Computed values

formula & symmetry & system & functional & substitution energy [eV] \\
\hline
ScCd3 & P63/mmc & Lu substituting for Sc, 1 in 6 & MACE-MPA-0 (machine-learned potential) & 0.0 \\
Na3As-type sodium antimonide & - & Mg$_\text{Na}$ (11-fold site), 1 in 18 & PW91 & 1.1 \\